Calculated properties

We ran r²SCAN on Hf3As2 (Pnma) and found that its formation energy is -1.0 eV/atom.

We ran r2SCAN+rVV10 on tetragonal Cu4S4Zr (I-42m) and found that its formation energy is -0.7 eV/atom.

When rhombohedral As2Ni4Sr (R-3m) is calculated with PBEsol, the formation energy is -0.5 eV/atom.

We ran HSE06 on monoclinic strontium orthogermanate (P21/c) and found that its formation energy is -2.6 eV/atom.